Calculated properties

AlSiS3 (#162); r2SCAN+D4; static k value: 10.5